{"formula": "MgO", "sg": "Fm-3m, #225", "case": "Na-Ti pair (Na_Mg–Ti_Mg), q = 0, S = 1/2, approximate Cs symmetry", "xc": "HSE06 hybrid DFT", "net spin magnetization summed over all Mg sites [electrons]": 0.01, "net spin magnetization summed over all Na sites [electrons]": 0.00, "net spin magnetization summed over all O sites [electrons]": 0.10, "net spin magnetization summed over all Ti sites [electrons]": 0.89}